(112)-oriented CrNi₂Ir surface in I4̄m2, top layer CrNi₂Ir, then CrNi₂Ir / r2SCAN meta-GGA / surface relaxation Δz of the outer Cr atoms (relative to the slab center, outward positive): 0.02 angstrom / surface relaxation Δz of the outer Ni atoms (relative to the slab center, outward positive): -0.02 angstrom / surface relaxation Δz of the outer Ir atoms (relative to the slab center, outward positive): -0.07 angstrom
(001)-oriented CaFe₅O₇ surface in Cmcm, top layer O, then Fe, from the bulk band edges / HSE06 hybrid DFT / E_vac − E_VBM: 5.20 eV
YZnPO in R3̄m, P vacancy (V(P)) / r2SCAN with HSE06 band edges / (−2/−3) charge transition level above the VBM: 1.41 eV / (−2/−3) charge transition level below the CBM: 0.63 eV
Ge₂ON₂ in Cmc2₁, C-on-N substitution (C(N)) / r2SCAN with HSE06 band edges (remark: further charges may be stable) / emission bandwidth at 300 K for hole capture by a center of charge -1: 0.57 eV
LaCo₀.₇₅Ti₀.₂₅O₃ in Pnma, random solid solution / r2SCAN+U / volume per atom: 12.1 A^3/atom
K₂ThSeS₂ in C2/m, antisite S on the Se sublattice (S(Se)), in the growth limit that most favours this defect / r2SCAN+rVV10 with HSE06 band edges / defect formation energy of the 0 charge state for EF at the valence band edge: -0.04 eV
(101̄0)-oriented Ca₉Bi₃N₂ surface in P3̄m1, top layer 2 Ca, then CaBiN, 2 Ca and CaBiN / r2SCAN+rVV10 / WF: 3.03 eV
(010)-oriented Sc₇Pd₂Se₂ surface in Imm2, top layer half a layer of ScSe₂, then Sc / r2SCAN meta-GGA / mean of the two principal surface stresses (tension positive): 0.4 N/m